Calculations on Zn4TeSe3 (R-3m) with HSE06+D3 yield a reciprocal of the direction-averaged inverse hole effective mass of 0.405 m_e and a ΔE_mix vs. R3̄m ZnTe and R3̄m ZnSe of 6.522 meV per atom.